formula & space group & method & ΔH$_f$ [eV per atom] & lab value \\
\hline
NaAgIn$_4$Pb & P4/mmm & r2SCAN+rVV10 & -0.06 & - \\
Ca$_3$InAs$_3$ & Cm & BEEF-vdW & -0.94 & - \\
Tc$_2$Ga$_3$Ge$_3$ & P2$_1$/c & GGA-PBEsol & -0.19 & - \\
Ta$_6$IrSi & Pm-3 & r2SCAN meta-GGA & -0.40 & - \\
Hg$_2$SnCl$_6$ & R-3 & r2SCAN+rVV10 & -0.97 & - \\
ZrNbSi & Pnma & r2SCAN meta-GGA & -0.81 & - \\
La4CTe4 & P-43m & r2SCAN+rVV10 & -1.45 & - \\
Ni2BeSi2 & P3m1 & r2SCAN meta-GGA & -0.42 & - \\
CaGa$_2$As$_2$ & R-3m & rev-vdW-DF2 & -0.67 & - \\
LiMnSb & P4/nmm & r2SCAN+rVV10 & -0.50 & - \\
YCd$_2$ & P6/mmm & r2SCAN meta-GGA & -0.39 & - \\
Cs$_2$LiTl$_2$Cl$_5$ & I-4m2 & r2SCAN+rVV10 & -1.82 & - \\
double perovskite Cs$_2$AgSbCl$_6$ & - & HSE06 hybrid DFT & -1.39 & - \\
MgPtBi & F-43m & r2SCAN+rVV10 & -0.57 & - \\
LiPd$_2$Ag$_2$ & R-3m & r2SCAN meta-GGA & -0.18 & - \\
CaLa$_2$B$_{10}$O$_{19}$ & C2 & r2SCAN meta-GGA & -2.93 & - \\
RbAu$_4$HgP$_2$ & I4/mmm & r2SCAN meta-GGA & -0.08 & - \\
LaNiSnH2 & P63/mmc & r2SCAN meta-GGA & -0.64 & - \\
CdI2-type PtO$_2$ & - & r2SCAN+rVV10 & -0.60 & PtO2 (phase not stated): formation enthalpy -133.3 kJ/mol \\
CsSrI$_3$ & Pnma & r2SCAN+rVV10 & -1.91 & - \\
K3GeF7 & P4/mbm & r2SCAN meta-GGA & -2.98 & - \\
Heusler Rh2MnGe & Fm-3m & r2SCAN meta-GGA & -0.59 & - \\
LiLaBiSb & I4/mmm & r2SCAN+rVV10 & -1.00 & - \\
Ag5SbS4 & Cmc21 & HSE06 hybrid DFT & -0.18 & - \\